hydroxylated monoclinic ZrO2(-111), with 4.5 bridging OH per nm², C atom (in C3H9NOZr; bonded to 3 H and N) of the adsorbed product of the step (O)2Zr(NEtMe)2* + H2O → (O)2Zr(NEtMe)(OH)* + HNEtMe (earlier: Zr(NEtMe)4 binds at O-H and loses NEtMe as HNEtMe, then the grafted group loses NEtMe as HNEtMe to another O-H), coverage 0.75 per nm² by r2SCAN ΔSCF on r2SCAN+rVV10 geometries (remark: its lab check passed, but had no case like this; the product may have lower forms) => C 1s binding energy (referenced to the vacuum level of the adsorbate-free surface, calibrated to one measured line) 290.28 eV
cubic zirconium(III) nitride (Fm3̄m, no. 225), strained along the (110) plane normal, no lateral cell relaxation by r2SCAN meta-GGA (remark: past the first instability in r2SCAN) => strain energy at 36% tensile strain 1026.7 meV atom⁻¹
fluorinated anatase TiO₂(101), with 10.3 F per nm², reaction Ti(NMe2)* + F* + HNMe2(g) → Ti(NMe2)2* + HF(g) at a top Ti atom (originally bonded to 4 O and 2 F), 1.16 nm² surface cell by HSE06-D3(BJ)//r2SCAN+rVV10 (remark: not checked against measurements; a state may be metastable) => reaction energy of the ligand uptake step 1.01 eV
clean InAs(110), reaction GaCH3(g) → GaCH3* (adsorption of a growth species), 1.57 nm² cell by ωB97M-V//r2SCAN+rVV10 (remark: not checked against measurements) => ΔE_ads (negative when energetically favorable) -1.37 eV
amorphous In-Ga-Zn oxide (In:Ga:Zn = 1:2:1), O atom (bonded to 3 In; 3.56 Å from the defect) at an O vacancy (charge +2; the missing O was bonded to 1 In, 1 Ga and 2 Zn; nearest metals Ga at 2.5 Å, In at 2.6 Å, Zn at 2.6 Å, Zn at 3.4 Å and Ga at 3.5 Å) by HSE06 on r2SCAN geometries (remark: such values missed their lab check; a learned potential made the glass) => ¹⁷O quadrupole coupling C_Q (eQV_zz/h) 3.94 MHz
β-trisilicon tetranitride, Hg_Si, charge -1, spin 1/2, about Cs symmetry, nucleus: N with 2 Si at 1.68 to 1.69 Å and 1 Hg at 2.16 Å, with the most spin by HSE06 hybrid DFT => ¹⁴N A-tensor eigenvalue of smallest magnitude 5.65 MHz, ¹⁴N HFC principal value A_ii (second largest in magnitude) 6.64 MHz, A(¹⁴N) principal value (largest in magnitude) 79.0 MHz, core contribution to A_iso(¹⁴N) -24.2 MHz
bare CoSi₂(111) slab whose topmost trilayer is Si–Co–Si, Al atom (bonded to C and 2 Cl, and to Co of the surface) of intact adsorbed AlMeCl2, at a coverage of 0.91/nm² by PBEsol ΔSCF on r2SCAN+rVV10 geometries (remark: not checked against measurements; at best metastable, as a reacted form is lower) => core-level Al 2p3/2 binding-energy shift (relative to Al bonded to C and 2 Cl in gaseous AlMeCl2, after adding the adsorbate-free surface's work function) -2.76 eV
H-terminated Si(110) (apart from the reaction site), band of the Si-H stretch of SiH bonded to three Si (4 modes per cell) at the reacting site after the step SiCl4(g) → SiCl3* + Cl* (at two bonded surface atoms (bare Si and bare Si)), cell area 1.3 nm² by GGA-PBEsol (remark: not checked against measurements; the product may have lower forms; rough, from few k-points) => I_IR per cell (in-plane, x + y) 150 km/mol